DFT results

tetragonal In8NiMg2 (112) (space group P4/mmm, No. 123), NSP calculation | r2SCAN | E_vac − EF: 3.98 eV
Ta2B (space group I4/mcm) | r2SCAN | spectral bandwidth of optical hyperbolicity: 0.00 eV | C*: 2 | L* value: 76 | red–green coordinate a*: 1 | color coordinate b*: -1 | minimum plasma frequency over polarization directions: 3.71 eV
V13Re2 (space group P-1), (-111) surface | r2SCAN | specific surface energy: 2.93 J/m2
triclinic K2GeSe3 (space group P-1, No. 2) | HSE06 | lattice thermal conductivity along the most conductive direction at 300 K from the Boltzmann transport equation with HSE06: 0.50 W/m·K
trigonal In4Sc2O9 (space group P-3c1, No. 165) | HSE06 | volume per atom: 12.3 A^3/atom
monoclinic KSbP2Se6 (space group P21, No. 4) | AMSET (on r2SCAN's bands) | electron mobility in the photodiode: 1.8 cm2/V·s | μp in the photodiode: 2.3 cm2/V·s
orthorhombic Al10Os2Lu (110) (space group Cmcm, No. 63) | r2SCAN | specific surface energy: 1.64 J/m2
Au (space group Fm-3m), (111) surface | r2SCAN | specific surface energy: 0.87 J/m2 [measured: Au (Fm-3m): mean surface energy = 1.37 J/m² (in ultra high vacuum or helium)]